Simulation summary

AcAsS [Pnma], (101) surface by r2SCAN → surface energy 0.59 J/m2
Zr12Sn2RuO28(PO4) [I-42m] by r2SCAN → volume 11.2 Å³/atom
SrZn3Al2 [Cmmm] by r2SCAN → density 4.93 g/cm³, energy above competing phases 46 meV/atom, cohesive energy 2.48 eV/atom, states at Fermi level 0.24 per eV per atom
Ni2GaSi3 [R3m] by r2SCAN → magnetic moment 0.00 μB/atom